Calculated properties

* GaF3(01-12), fivefold site, ligand transfer F* + BBr3 → Br* + BFBr2, which hands Br to a top Ga atom (originally bonded to 5 F), 2.01 nm² supercell: r²SCAN+rVV10 product-state length of the new Br-Ga bond 2.75 Å